Calculated properties

When GaNiTa(110) surface in F-43m, cubic (outermost layer GaNiTa, subsurface GaNiTa) is calculated with r²SCAN, the mean of the two principal surface stresses (tension positive) is 1.1 N/m.